DFT results

Calculations on N on Si's site near the interface of Si2N2O on Si(001) (3.9 Å into the Si from interface 1) with hybrid DFT (HSE06) (remark: one site in one model; shallow levels aren't counted) yield a q(E_F = E_VBM), Si of 0.00 e and a thermodynamically stable charge state for E_F at the Si CBM of -1 e.

Calculations on an O dangling bond (backed by one Si) with added F near the interface of SiO2 on Si(001) (4.0 Å into the amorphous SiO2 from interface 1) with TASK (remark: one site in one model; shallow levels aren't counted; a lower structure may be missing; the passivant doesn't stay bonded at the defect; the defect moves or rebonds away from this site) yield a q(E_F = E_VBM), Si of -1 e and a thermodynamically stable charge state for E_F at the Si CBM of -2 e.